Task: estimate the LDA result for LaRh2B2C [I4/mmm] (on the lattice of LaRh2B2N).
Answer: near-Fermi-level density of states (DOS, window half-width ≈ 0.2 eV) 0.368 states/eV per atom

Q: What does r²SCAN give for BaIrO6Rh [P312] (+0.5% uniaxial strain parallel to [0001])?
A: The near-Fermi-level density of states (DOS, window half-width ≈ 0.2 eV) is 0.466 states/eV per atom, the strain energy is 0.085 meV/atom and the σ_uniaxial (tensile > 0) is 0.403 GPa.

Task: estimate the vdW-DF3-opt1 result for Ge3S3SeTe2 [P31m].
Answer: near-Fermi-level density of states (DOS, window half-width ≈ 0.2 eV) 0.673 states/eV per atom

Task: estimate the LDA result for AlGaLu6N2 [Fm-3m].
Answer: near-Fermi-level density of states (DOS, window half-width ≈ 0.2 eV) 0.367 states/eV per atom

Task: estimate the PBEsol result for Sr2RuGa [R3m] (-1.5% biaxial strain in the (0001) plane).
Answer: near-Fermi-level density of states (DOS, window half-width ≈ 0.2 eV) 0.815 states/eV per atom, mean carrier speed at the Fermi energy 3.597 10⁵ m/s, strain energy 5.167 meV/atom and mean in-plane stress σ∥ (positive = tensile) -1.806 GPa

Q: What does HISS give for RhW [Pmma] (+2.4% (010) biaxial strain)?
A: The near-Fermi-level density of states (DOS, window half-width ≈ 0.2 eV) is 0.597 states/eV per atom, the mean carrier speed at the Fermi energy is 6.043 10⁵ m/s, the strain energy is 35.74 meV/atom and the mean in-plane stress σ∥ (positive = tensile) is 15.71 GPa.

Q: What does PBEsol give for B4HfTa [P6/mmm]?
A: The near-Fermi-level density of states (DOS, window half-width ≈ 0.2 eV) is 0.207 states/eV per atom, the direction-averaged Drude plasma frequency is 7.363 eV, the ħω_p,ab is 7.533 eV, the c-axis Drude plasma frequency is 7.011 eV, the direction-averaged ρλ is 8.924 10⁻¹⁶ Ω m² and the product of resistivity and electron mean free path in the ab plane is 8.568 10⁻¹⁶ Ω m².

Q: What does r2SCAN-L give for AuHf4Ir [P4/mmm] (+3% uniaxial strain parallel to [001])?
A: The near-Fermi-level density of states (DOS, window half-width ≈ 0.2 eV) is 0.509 states/eV per atom and the σ_uniaxial (tensile > 0) is 2.808 GPa.

Q: What does PBEsol give for Cu2MgMo [P4/mmm]?
A: The near-Fermi-level density of states (DOS, window half-width ≈ 0.2 eV) is 0.469 states/eV per atom, the mean carrier speed at the Fermi energy is 5.409 10⁵ m/s, the isotropic shear modulus μ (Hill approximation) is 61.31 GPa, the E_Hill is 159.5 GPa, the C11 is 205.8 GPa and the C12 is 88.38 GPa.

Task: estimate the HSE06 result for AuO [P42/mmc].
Answer: near-Fermi-level density of states (DOS, window half-width ≈ 0.2 eV) 0.230 states/eV per atom and mean carrier speed at the Fermi energy 6.396 10⁵ m/s

Task: estimate the HSE06 result for ScAgCuIn [F-43m] (-1% biaxial strain in the (001) plane).
Answer: near-Fermi-level density of states (DOS, window half-width ≈ 0.2 eV) 0.299 states/eV per atom, mean carrier speed at the Fermi energy 7.271 10⁵ m/s, strain energy 0.878 meV/atom and mean in-plane stress σ∥ (positive = tensile) -0.748 GPa

Task: estimate the r2SCAN+rVV10 result for CaGa2Si2 [P-3m1] (same cell size and shape as LaGa2Si2).
Answer: near-Fermi-level density of states (DOS, window half-width ≈ 0.2 eV) 0.274 states/eV per atom

Q: What does LDA give for GaNaSi [P4/nmm] (remark: doubtful)?
A: The near-Fermi-level density of states (DOS, window half-width ≈ 0.2 eV) is 0.130 states/eV per atom.

Q: What does BEEF-vdW give for Zr2GaP [Cmcm]?
A: The near-Fermi-level density of states (DOS, window half-width ≈ 0.2 eV) is 0.434 states/eV per atom.

Task: estimate the revTPSS result for AgInTe2 [R3m].
Answer: near-Fermi-level density of states (DOS, window half-width ≈ 0.2 eV) 0.158 states/eV per atom, mean carrier speed at the Fermi energy 3.433 10⁵ m/s and energy relative to the I-42d phase 53.06 meV/atom

Q: What does rSCAN give for Hf2N3Sc [Immm]?
A: The near-Fermi-level density of states (DOS, window half-width ≈ 0.2 eV) is 0.242 states/eV per atom.

Task: estimate the LDA result for B2LaNRh2 [I4/mmm].
Answer: near-Fermi-level density of states (DOS, window half-width ≈ 0.2 eV) 0.168 states/eV per atom

Q: What does optB88-vdW give for CuHfSn [P-6m2]?
A: The near-Fermi-level density of states (DOS, window half-width ≈ 0.2 eV) is 0.402 states/eV per atom.

Q: What does HSE06 give for IrNiV [P63/mmc]?
A: The near-Fermi-level density of states (DOS, window half-width ≈ 0.2 eV) is 0.356 states/eV per atom, the isotropic shear modulus μ (Hill approximation) is 120.2 GPa, the E_Hill is 317.6 GPa, the C11 is 479.9 GPa, the C12 is 258.9 GPa and the C13 is 145.2 GPa.

Q: What does r²SCAN give for CuGaV2 [Pmmm]?
A: The near-Fermi-level density of states (DOS, window half-width ≈ 0.2 eV) is 0.826 states/eV per atom, the mean carrier speed at the Fermi energy is 3.139 10⁵ m/s, the direction-averaged Drude plasma frequency is 4.790 eV and the direction-averaged ρλ is 8.664 10⁻¹⁶ Ω m².

Q: What does WC give for AlV5 [Cmmm] (pressurized to 15 GPa)?
A: The near-Fermi-level density of states (DOS, window half-width ≈ 0.2 eV) is 0.970 states/eV per atom.

Q: What does HSE06 give for PdV [Pm-3m]?
A: The near-Fermi-level density of states (DOS, window half-width ≈ 0.2 eV) is 0.730 states/eV per atom and the maximum spin magnetic moment on a single atom is 2.452 Bohr magnetons.

Q: What does PBEsol give for Au5Pt [Cmmm]?
A: The near-Fermi-level density of states (DOS, window half-width ≈ 0.2 eV) is 0.328 states/eV per atom.

Q: What does TPSS give for Mg6AgSn [P4/mmm] (remark: doubtful)?
A: The near-Fermi-level density of states (DOS, window half-width ≈ 0.2 eV) is 0.353 states/eV per atom.